Simulation summary

| crystal | space group | case | measured | method | remark | result |
|---|---|---|---|---|---|---|
| RbPbSbCl6 | P312, #149 | pressure: 1.5 GPa | - | r2SCAN meta-GGA | - | minimum optical phonon frequency ω_min at the Γ point (imaginary modes negative) -45.26 1/cm; average high-frequency dielectric constant 3.354; polarization-averaged long-wavelength refractive index 1.831; birefringence (ne − no) -0.151 |
| HfZr4Zn3 | P4/mmm, #123 | - | - | PET-OMat-S (machine-learned potential) | without LO-TO splitting | ω_max(Γ) 184 1/cm |
| RbCdInCl6 | P312 | - | - | DFT (PBEsol) | - | cell volume per atom 31.0 Å³ per atom |
| RbBrF2 | P63/mmc | - | - | r2SCAN meta-GGA | - | cell volume per atom 27.0 Å³ per atom |
| ScFe | Pm-3m, #221 | - | - | DFT-LDA | - | density of states within about 0.2 eV of the Fermi energy 1.552 states/eV per atom; average electron speed at the Fermi level 2.883 10⁵ m/s; spin polarisation near the Fermi level -55.36 %; largest local spin magnetic moment μ_spin 0.610 μB |
| KSr2O6I | R-3, #148 | (11-20) biaxial strain, ε = +1.5% | - | HSE06 hybrid DFT | doubtful: the cells may differ in a second way, such as a distortion that only some of them made, so their differences needn't come from the stated change | computed bandgap energy 4.56 eV |
| Ti2N | P-3m1, #164 | - | - | r2SCAN+SOC | - | density of states within about 0.2 eV of the Fermi energy 0.963 states/eV per atom; average electron speed at the Fermi level 2.257 10⁵ m/s |
| GaIn4As3Sb2 | R3m, #160 | - | - | DFT-LDA | - | formation energy from the elements -0.16 eV per atom |
| YLu3Co4C4 | I-42m, #121 | - | - | HSE06 hybrid DFT | doubtful | cell volume per atom 15.1 Å³ per atom |
| ZrTi2CuN | P4/mmm, #123 | - | - | mBEEF | - | formation energy from the elements -0.83 eV per atom |
| Mg2CdTi3Ru3Ir3 | Imm2, #44 | - | - | LAK | doubtful: it includes the strain energy of another functional's geometry | enthalpy of mixing ΔH_mix from the F-43m end members MgTiRuIr and CdTiRuIr -0.546 meV per atom |
| RhCu2Al3 | P-3m1, #164 | - | - | BLYP | - | density of states within about 0.2 eV of the Fermi energy 0.246 states/eV per atom |
| BaH2CdO2Cl2 | P3m1, #156 | - | - | HSE06 hybrid DFT | - | computed minimum vertical band gap 4.693 eV |
| MgHgGe2P4 | I-4, #82 | - | - | PET-MAD-S 1.6+D3(BJ) (machine-learned potential) | - | polycrystalline shear modulus in the Voigt-Reuss-Hill approximation 33.58 GPa; polycrystalline Young's modulus (Hill) 87.12 GPa; elastic stiffness c11 104.8 GPa; elastic stiffness c12 58.71 GPa; elastic stiffness c13 57.15 GPa; elastic stiffness c33 91.36 GPa |
| PbTa2O6 | P4/mmm | +2.25% uniaxial strain along [001], other dimensions held | - | r2SCAN meta-GGA | - | strain energy 7.816 meV per atom; longitudinal stress in uniaxial tension (+) or compression (−) 7.628 GPa |
| CoCuAl2 | Imm2 | - | - | HSE06 hybrid DFT | - | transverse acoustic velocity vT in polycrystalline form 3.083 km s⁻¹; θD from the mean sound velocity 447.1 K |
| CdZn3SSe3 | Cm, #8 | - | - | DFT-LDA | - | reciprocal of the direction-averaged inverse hole effective mass 0.247 m₀ |
| Cd3HgS3Te | R3m, #160 | - | - | HSE06 hybrid DFT | - | formation energy from the elements -0.59 eV per atom |
| PtSSe | R-3m, #166 | applied [1-100]–[0001] shear of +5.4% | - | DFT-LDA | - | density of states within about 0.2 eV of the Fermi energy 0.151 states/eV per atom; strain energy 1.611 meV per atom; shear stress σs 0.330 GPa |
| Fe3Ge | Pm-3m, #221 | (001) biaxial strain, ε = +1.6% | unstrained Fe3Ge (cubic, Pm-3m): saturation moment per atom = 1.65 μB | r2SCAN meta-GGA | - | magnetic moment 1.96 μB per atom |
| Ra3SrO4 | Cmmm, #65 | - | - | DFT (PBEsol) | - | reciprocal of the direction-averaged inverse hole effective mass 0.847 m₀; polycrystalline shear modulus in the Voigt-Reuss-Hill approximation 36.14 GPa; polycrystalline Young's modulus (Hill) 93.04 GPa; Poisson's ratio (Voigt–Reuss–Hill average) 0.287; longitudinal acoustic velocity (polycrystalline average) 3.871 km s⁻¹ |
| GeTe2 | Pbcn, #60 | - | - | DFT (PBEsol) | - | cell volume per atom 28.8 Å³ per atom |
| NbNiCuAl | P63mc, #186 | - | - | DFT (PBEsol) | - | bulk modulus K 181 GPa |
| Sr3Al2O6 | I4/mmm, #139 | - | - | r2SCAN+rVV10 | - | cell volume per atom 12.8 Å³ per atom |
| Cs2TlCl5 | I4mm, #107 | - | - | DD-r2SCANH | - | computed bandgap energy 5.20 eV |
| Heusler MnCo2Si | - | - | ordered moment = 3.57 μB (Heusler, for Mn) | AM05 | - | density of states within about 0.2 eV of the Fermi energy 0.306 states/eV per atom; average electron speed at the Fermi level 5.081 10⁵ m/s; spin polarisation near the Fermi level 92.19 %; largest local spin magnetic moment μ_spin 2.926 μB |
| CsHgBrCl2 | P21/m, #11 | - | - | PET-MAD-S 1.6 (machine-learned potential) | - | formation energy from the elements -1.38 eV per atom |
| ZrPdSn | F-43m, #216 | - | - | DFT-LDA | - | formation energy from the elements -0.87 eV per atom |
| Ni3Au2Bi | P-6m2, #187 | - | - | revTPSS | - | density of states within about 0.2 eV of the Fermi energy 0.868 states/eV per atom |
| Sc2TiB6 | P6/mmm, #191 | - | - | r2SCAN meta-GGA | - | crystallographic density Dx 3.934 g/cm3; mean nearest-neighbour (NN) spacing 2.002 Å; a 5.375 Å; lattice constant c 3.419 Å; mean bond length between the Ti site and its 12 nearest neighbours 2.457 Å |
| CaMgGe | P4/nmm, #129 | - | - | r2SCAN meta-GGA | - | a 4.400 Å; lattice constant c 7.311 Å; crystallographic density Dx 3.215 g/cm3; mean nearest-neighbour (NN) spacing 2.881 Å; average distance between Ge and its 9 nearest neighbours 3.009 Å |
| Mg2Cu3Ge | R-3m, #166 | - | - | WC | - | density of states within about 0.2 eV of the Fermi energy 0.273 states/eV per atom |